DFT results

formula, symmetry, system, method, remark, result
TiMo3, Cmmm, "(010) surface, 9.0 Å film", r²SCAN+SOC, doubtful, D(E) averaged from about 0.2 eV below to about 0.2 eV above EF 1.077 states/eV per atom
Ti8Ir2Ga (100) surface, "C2/m, #12", slab thickness = 11.3 Å, r²SCAN, -, D(E) averaged from about 0.2 eV below to about 0.2 eV above EF 1.050 states/eV per atom
Zr5AlPb2 (101) surface, "I4/mcm, #140", slab thickness = 9.9 Å, HSE06, -, D(E) averaged from about 0.2 eV below to about 0.2 eV above EF 0.743 states/eV per atom
V4Pt (10-11) surface, "R-3m, #166", slab thickness = 10.5 Å, r²SCAN, -, D(E) averaged from about 0.2 eV below to about 0.2 eV above EF 0.997 states/eV per atom
RuO2, C2/m, -, rev-vdW-DF2, -, D(E) averaged from about 0.2 eV below to about 0.2 eV above EF 0.558 states/eV per atom
Heusler SmCu2In, -, -, PBEsol+SOC, not the ground state, D(E) averaged from about 0.2 eV below to about 0.2 eV above EF 2.670 states/eV per atom
SrMg2PtIn (100) surface, "I4mm, #107", slab thickness = 10.9 Å, r²SCAN+SOC, -, D(E) averaged from about 0.2 eV below to about 0.2 eV above EF 0.520 states/eV per atom
MgZrZn2 (110) surface, "Fm-3m, #225", slab thickness = 16.1 Å, HSE06, -, D(E) averaged from about 0.2 eV below to about 0.2 eV above EF 0.319 states/eV per atom
Mn3Rh, Pm-3m, "(111) surface, 4.1 Å film", r²SCAN, -, D(E) averaged from about 0.2 eV below to about 0.2 eV above EF 1.399 states/eV per atom
Fe2PtNi, "R-3m, #166", -, HSE12s, -, D(E) averaged from about 0.2 eV below to about 0.2 eV above EF 0.547 states/eV per atom; spin polarization near EF -55.41 %; largest local magnetic moment (spin contribution) 3.512 μB
Y4ScAg5, P4/mmm, "(110) surface, 5.0 Å film", HSE03, -, D(E) averaged from about 0.2 eV below to about 0.2 eV above EF 0.914 states/eV per atom
Mg3La3PdIn2, -, "(10-10) slab, thickness ≈ 13 Å, indices referred to the ordered cell, Sn substituted for the outermost In", r²SCAN, -, D(E) averaged from about 0.2 eV below to about 0.2 eV above EF 0.853 states/eV per atom